Computed values

VZr$_{2}$Se$_{2}$S$_{4}$ in C2/m by DFT-r2SCAN → electronic density of states near the Fermi level (within about 0.4 eV) 0.322 states/eV per atom, DOS spin polarization near E$_{F}$ 74.60 %, largest atomic spin magnetic moment 1.171 Bohr magnetons
Ca$_{4}$N$_{2}$ClI in P$\bar{6}$m2 by DFT-PBEsol → low-frequency dielectric constant 14.2